Q: What does DFT-PBEsol give for the (112̄0) surface plane of strontium lead chloride SrPbCl₄ (R3̄m, rhombohedral) (10.0 Å film) (remark: doubtful: it includes the strain energy of another functional's geometry)?
A: The E_surf is 0.2 J/m2.

Task: estimate the MACE-MPA-0+D3(BJ) (machine-learned potential) result for the (110) surface plane of zinc-blende InSb (F4̄3m, cubic) (18.2 Å film).
Answer: E_surf 0.6 J/m2

Task: estimate the SevenNet-0 (machine-learned potential) result for the (110) surface plane of Zn₂SiO₄-II (5.0 Å film).
Answer: E_surf 0.7 J/m2

Task: estimate the DFT-PBEsol result for the (110) surface plane of zinc-blende CdS (8.3 Å film).
Answer: E_surf 0.4 J/m2

Q: What does DFT (LDA) give for the (100) surface plane of titanium niobium oxide TiNbO₄ (P4̄2₁m, tetragonal) (4.7 Å film)?
A: The E_surf is 1.3 J/m2.

Task: estimate the DFT-PBEsol result for the (010) surface of Ta3NbC4 (C2/m) (6.3 Å film).
Answer: E_surf 3.6 J/m2

Task: estimate the PET-MAD-S 1.6 (machine-learned potential) result for the (100) surface plane of Si₂CGe (P4̄m2, tetragonal) (12.2 Å film).
Answer: E_surf 0.9 J/m2

Q: What does DFT-PBE give for the (11-20) surface of MgBC (P-6m2) (7.1 Å film) (remark: doubtful: it includes the strain energy of another functional's geometry)?
A: The E_surf is 1.4 J/m2.